Calculated properties

Q: What does HSE06 on r²SCAN geometries give for an O atom (neighbours Ga at 1.88 Å (which has 4 O), Zn at 2.00 Å (3 O), Zn at 2.10 Å (4 O), In at 2.18 Å (5 O); 2.97 Å from the defect) at an O vacancy (charge +2; the missing O was bonded to 1 In, 1 Ga and 2 Zn; nearest metals Zn at 2.2 Å, In at 2.5 Å, Ga at 2.7 Å, Zn at 3.0 Å and In at 3.5 Å) in amorphous InGaZnO4 (cooled at 3 K/ps) (remark: such values missed their lab check; a learned potential made the glass; includes a lasting rearrangement of the glass)?
A: The oxygen-17 quadrupolar coupling C_Q is -2.41 MHz and the electric-field-gradient (EFG) asymmetry η is 0.57.